- Co (Fm3̄m, No. 225), interstitial C (Cᵢ) diffusion, FM: r2SCAN + harmonic transition-state theory on rescaled RPBE geometries and vibrations (remark: the same calculation in RPBE missed its lab check on diffusivities; this functional tends to overestimate metals' moments) log₁₀[D(100 °C)/(m² s⁻¹)] -27.8, log₁₀[D(400 °C)/(m² s⁻¹)] -17.9, log₁₀[D(800 °C)/(m² s⁻¹)] -13.3, activation energy for diffusion from the Arrhenius slope at 400 °C 1.65 eV, log10 of the diffusion pre-exponential factor D0 (m²/s) at 400 °C -5.5
- Al₃Ru₂ (I4/mmm, No. 139), interstitial O (Oᵢ) diffusion, direction of maximum diffusivity, which lies in the (001) plane: PBEsol + harmonic transition-state theory on rescaled r2SCAN geometries and vibrations (remark: not checked against measurements) log₁₀[D(100 °C)/(m² s⁻¹)] -11.3, log₁₀[D(400 °C)/(m² s⁻¹)] -9.1, log₁₀[D(800 °C)/(m² s⁻¹)] -8.1, activation energy for diffusion from the Arrhenius slope at 400 °C 0.36 eV, log10 of the diffusion pre-exponential factor D0 (m²/s) at 400 °C -6.4
- RuSi (Pm3̄m, No. 221), interstitial Cl (Clᵢ) diffusion: r2SCAN + harmonic transition-state theory (remark: not checked against measurements; the small cell strains the interstitial, raising its energy; the small cell strains the saddle, raising its energy; most of the impurity would be trapped at vacancies, so a measured diffusivity would be lower) log₁₀[D(100 °C)/(m² s⁻¹)] -17.5, log₁₀[D(400 °C)/(m² s⁻¹)] -12.7, log₁₀[D(800 °C)/(m² s⁻¹)] -10.4, activation energy for diffusion from the Arrhenius slope at 400 °C 0.81 eV, log10 of the diffusion pre-exponential factor D0 (m²/s) at 400 °C -6.6
- TiC (Fm3̄m, No. 225), interstitial B (Bᵢ) diffusion: r2SCAN+rVV10 + harmonic transition-state theory on rescaled r2SCAN geometries and vibrations (remark: not checked against measurements; most of the impurity would be trapped at vacancies, so a measured diffusivity would be lower) log₁₀[D(100 °C)/(m² s⁻¹)] -24.5, log₁₀[D(400 °C)/(m² s⁻¹)] -16.4, log₁₀[D(800 °C)/(m² s⁻¹)] -12.7, activation energy for diffusion from the Arrhenius slope at 400 °C 1.34 eV, log10 of the diffusion pre-exponential factor D0 (m²/s) at 400 °C -6.3
- Os (P63/mmc), H migration by the interstitial mechanism, no tunneling, in the fastest direction, along [001]: PBEsol + harmonic transition-state theory on rescaled r2SCAN geometries and vibrations (remark: the same calculation in r2SCAN missed its lab check on activation energies) log₁₀[D(100 °C)/(m² s⁻¹)] -14.3, log₁₀[D(400 °C)/(m² s⁻¹)] -10.7, log₁₀[D(800 °C)/(m² s⁻¹)] -9.1, activation energy for diffusion from the Arrhenius slope at 400 °C 0.58 eV, log10 of the diffusion pre-exponential factor D0 (m²/s) at 400 °C -6.3
- TaN (P6̄m2, No. 187), interstitial F (Fᵢ) diffusion, direction of minimum diffusivity, lying in the (001) plane: RPBE + harmonic transition-state theory on rescaled r2SCAN geometries and vibrations (remark: not checked against measurements; a lower path may have been missed) log₁₀[D(100 °C)/(m² s⁻¹)] -64.0, log₁₀[D(400 °C)/(m² s⁻¹)] -38.1, log₁₀[D(800 °C)/(m² s⁻¹)] -26.1, activation energy for diffusion from the Arrhenius slope at 400 °C 4.30 eV, log10 of the diffusion pre-exponential factor D0 (m²/s) at 400 °C -6.0
- AlIr (Pm3̄m, No. 221), interstitial F (Fᵢ) diffusion: RPBE + harmonic transition-state theory on rescaled r2SCAN geometries and vibrations (remark: not checked against measurements; the real crystal is probably full of vacancies, unlike this ideal one; most of the impurity would be trapped at vacancies, so a measured diffusivity would be lower) log₁₀[D(100 °C)/(m² s⁻¹)] -12.1, log₁₀[D(400 °C)/(m² s⁻¹)] -9.8, log₁₀[D(800 °C)/(m² s⁻¹)] -8.7, activation energy for diffusion from the Arrhenius slope at 400 °C 0.38 eV, log10 of the diffusion pre-exponential factor D0 (m²/s) at 400 °C -7.0
- VN (P6̄m2, No. 187), interstitial H (Hᵢ) diffusion, ∥ [001] (fastest axis), w/o tunneling: PBEsol + harmonic transition-state theory on rescaled r2SCAN geometries and vibrations (remark: not checked against measurements) log₁₀[D(100 °C)/(m² s⁻¹)] -15.0, log₁₀[D(400 °C)/(m² s⁻¹)] -10.7, log₁₀[D(800 °C)/(m² s⁻¹)] -8.6, activation energy for diffusion from the Arrhenius slope at 400 °C 0.72 eV, log10 of the diffusion pre-exponential factor D0 (m²/s) at 400 °C -5.2
- Ir (Fm3̄m, No. 225), interstitial B (Bᵢ) diffusion: r2SCAN + harmonic transition-state theory (remark: this method missed its lab check on diffusivities) log₁₀[D(100 °C)/(m² s⁻¹)] -37.9, log₁₀[D(400 °C)/(m² s⁻¹)] -23.7, log₁₀[D(800 °C)/(m² s⁻¹)] -17.1, activation energy for diffusion from the Arrhenius slope at 400 °C 2.36 eV, log10 of the diffusion pre-exponential factor D0 (m²/s) at 400 °C -6.0
- Pd₂Si (P6̄2m, No. 189), interstitial F (Fᵢ) diffusion, direction of minimum diffusivity, lying in the (001) plane: r2SCAN+rVV10 + harmonic transition-state theory on rescaled r2SCAN geometries and vibrations (remark: not checked against measurements) log₁₀[D(100 °C)/(m² s⁻¹)] -35.1, log₁₀[D(400 °C)/(m² s⁻¹)] -22.5, log₁₀[D(800 °C)/(m² s⁻¹)] -16.6, activation energy for diffusion from the Arrhenius slope at 400 °C 2.09 eV, log10 of the diffusion pre-exponential factor D0 (m²/s) at 400 °C -6.8
- IrO₂ (P4₂/mnm, No. 136), interstitial H (Hᵢ) diffusion, ∥ [001] (fastest axis), w/o tunneling: PBEsol + harmonic transition-state theory on rescaled r2SCAN geometries and vibrations (remark: not checked against measurements) log₁₀[D(100 °C)/(m² s⁻¹)] -15.2, log₁₀[D(400 °C)/(m² s⁻¹)] -11.1, log₁₀[D(800 °C)/(m² s⁻¹)] -9.1, activation energy for diffusion from the Arrhenius slope at 400 °C 0.70 eV, log10 of the diffusion pre-exponential factor D0 (m²/s) at 400 °C -5.9
- OsAl (Pm-3m), C migration by the interstitial mechanism: r2SCAN + harmonic transition-state theory (remark: not checked against measurements) log₁₀[D(100 °C)/(m² s⁻¹)] -30.6, log₁₀[D(400 °C)/(m² s⁻¹)] -19.8, log₁₀[D(800 °C)/(m² s⁻¹)] -14.8, activation energy for diffusion from the Arrhenius slope at 400 °C 1.80 eV, log10 of the diffusion pre-exponential factor D0 (m²/s) at 400 °C -6.4